HSE06 + SOC predicts that valence-band holes in MgSeO$_{3}$·2H$_{2}$O (P2$_{1}$/c) (remark: The holes are so heavy that they may hop rather than move in bands, which the calculation assumes) has a Seebeck coefficient at 900 K (doping 1e+18 per cm³) of 825 μV/K, a Seebeck coefficient at 900 K (doping 1e+19 per cm³) of 627 μV/K, a Seebeck coefficient at 900 K (doping 1e+20 per cm³) of 428 μV/K and a Seebeck coefficient at 900 K (doping 1e+21 per cm³) of 230 μV/K.
r²SCAN gives La$_{2}$Ru$_{5}$Ga$_{9}$ (I4/mmm) a resistivity at 300 K (a) of 46 μΩ cm and a resistivity at 300 K (c) of 54 μΩ cm.
r²SCAN gives SrCu6P2 (P4/mmm) a mean phonon frequency (Sr) of 104 cm-1, a mean phonon frequency (Cu) of 149 cm-1 and a mean phonon frequency (P) of 261 cm-1.
r²SCAN gives AgPSe (Pnma) (remark: has imaginary modes; without LO-TO splitting) a highest zone-center phonon frequency of 428 cm-1.
HSE06 + SOC gives valence-band holes in RhIn$_{3}$ (P4$_{2}$/mnm) a Seebeck coefficient at 600 K (doping 1e+18 per cm³) of -4 μV/K, a Seebeck coefficient at 600 K (doping 1e+19 per cm³) of -4 μV/K, a Seebeck coefficient at 600 K (doping 1e+20 per cm³) of -5 μV/K and a Seebeck coefficient at 600 K (doping 1e+21 per cm³) of -11 μV/K.
r²SCAN predicts that BaBiMgF7 (P21/c) (at 300 K) has a cubic forces at classical thermal displacements percent of harmonic of 21, a four phonon percent of heat carrying phonons scattering of 15 and a tunnelling percent of conductivity of 64.
r²SCAN gives ZrCoBi (F$\bar{4}$3m) a nearest neighbours (Co–Bi) of 2.68 Å and a nearest neighbours (Zr–Co) of 2.68 Å.
HSE06 + SOC gives conduction-band electrons in BaMoO$_{4}$ (I4$_{1}$/amd) a Seebeck coefficient at 900 K (doping 1e+18 per cm³) of -646 μV/K, a Seebeck coefficient at 900 K (doping 1e+19 per cm³) of -448 μV/K, a Seebeck coefficient at 900 K (doping 1e+20 per cm³) of -254 μV/K and a Seebeck coefficient at 900 K (doping 1e+21 per cm³) of -91 μV/K.
r2SCAN + SOC gives valence-band holes in SrMg$_{2}$N$_{2}$ (P$\bar{3}$m1) a highest power factor over relaxation time (300 K) of 29 ×10¹⁰ W/(m K² s), a highest power factor over relaxation time (600 K) of 78 ×10¹⁰ W/(m K² s) and a highest power factor over relaxation time (900 K) of 110 ×10¹⁰ W/(m K² s).
r²SCAN predicts that Tb$_{4}$MgIr (F$\bar{4}$3m) has a phonon energy below which half of the resistivity at 77 K lies of 7.0 meV.
HSE06 + SOC gives conduction-band electrons in Ag$_{2}$GeSeS$_{2}$ (Cmc2$_{1}$) a Seebeck coefficient at 900 K (doping 1e+18 per cm³) of -425 μV/K, a Seebeck coefficient at 900 K (doping 1e+19 per cm³) of -235 μV/K and a Seebeck coefficient at 900 K (doping 1e+20 per cm³) of -89 μV/K.
r2SCAN + SOC gives electrons in SrAs2O6 (P63/mcm) a Seebeck coefficient at 900 K (doping 1e+18 per cm³) of -548 μV/K, a Seebeck coefficient at 900 K (doping 1e+19 per cm³) of -351 μV/K and a Seebeck coefficient at 900 K (doping 1e+20 per cm³) of -169 μV/K.
r2SCAN+U and PBEsol+U predicts that Sr$_{2}$NiRhO$_{6}$ (I4/m) has a static dielectric constant of 27.
HSE06 + SOC gives conduction-band electrons in HT-TiPtGe a highest power factor over relaxation time (300 K) of 6.8 ×10¹⁰ W/(m K² s), a highest power factor over relaxation time (600 K) of 13 ×10¹⁰ W/(m K² s) and a highest power factor over relaxation time (900 K) of 14 ×10¹⁰ W/(m K² s).
r2SCAN+U gives MgMnSiO$_{5}$ (P$\bar{1}$) (at T = 300 K) a frequency below which heat is carried (50%) of 215 cm-1 and a frequency below which heat is carried (90%) of 551 cm-1.
r2SCAN+rVV10 predicts that ordered Sr$_{0.5}$Ca$_{0.5}$As (P$\bar{6}$2m) (at T = 300 K) has a frequency below which heat is carried in 100 nm grains (50%) of 62 cm-1 and a frequency below which heat is carried in 100 nm grains (90%) of 120 cm-1.
r2SCAN+U predicts that NiWO$_{4}$ (P2/c) has a sizes of spin moments (with spin-orbit coupling, Ni) of 1.70 μB.
r2SCAN and r2SCAN+rVV10 predicts that Ge4SiS6 (Cc) (remark: signs depend on the cell's orientation) has an ions' part of the Pockels coefficient (r33) of 0.75 pm/V, an ions' part of the Pockels coefficient (r42) of -1.22 pm/V, an ions' part of the Pockels coefficient (r21) of 1.68 pm/V, an ions' part of the Pockels coefficient (r51) of -0.86 pm/V, an ions' part of the Pockels coefficient (r53) of -1.06 pm/V and an ions' part of the Pockels coefficient (r31) of -0.82 pm/V.
r2SCAN and PBEsol+U gives CuO (P4$_{2}$/mmc) a static dielectric constant of 11. Experiment gives CuO (melaconite, C2/c) a static permittivity of 18.1 (298 K).
HSE06 + SOC predicts that ordered Mg$_{0.5}$Hg$_{0.5}$Se (P3m1) has a undoped carriers of each sign (600 K) of 5.6e+14 per cm³ and a undoped carriers of each sign (900 K) of 3.4e+16 per cm³.
r²SCAN gives Na$_{2}$In$_{2}$SiS$_{6}$ (Cc) (remark: signs depend on the cell's orientation) a piezoelectric strain coefficient (d11) of 15.9 pC/N, a piezoelectric strain coefficient (d12) of -10.6 pC/N, a piezoelectric strain coefficient (d13) of -7.6 pC/N, a piezoelectric strain coefficient (d15) of -0.6 pC/N, a piezoelectric strain coefficient (d24) of 13.1 pC/N and a piezoelectric strain coefficient (d26) of -6.0 pC/N.
r²SCAN gives GaSi$_{23}$ (Pm$\bar{3}$n) a vibrational free energy (50 K) of 57 meV/atom, a vibrational free energy (100 K) of 54 meV/atom, a vibrational free energy (200 K) of 43 meV/atom, a vibrational free energy (298 K) of 25 meV/atom, a vibrational free energy (600 K) of -72 meV/atom and a vibrational free energy (1000 K) of -256 meV/atom.
HSE06 + SOC predicts that electrons in SrNb2O6 (P21/c) has a Seebeck coefficient at 300 K (doping 1e+18 per cm³) of -622 μV/K, a Seebeck coefficient at 300 K (doping 1e+19 per cm³) of -424 μV/K, a Seebeck coefficient at 300 K (doping 1e+20 per cm³) of -232 μV/K and a Seebeck coefficient at 300 K (doping 1e+21 per cm³) of -80 μV/K.
r²SCAN gives ScNbPd$_{2}$Sn$_{2}$ (Pmn2$_{1}$) (at T = 300 K) a lattice thermal conductivity (a) of 11 W/(m K), a lattice thermal conductivity (b) of 9.2 W/(m K) and a lattice thermal conductivity (c) of 11 W/(m K).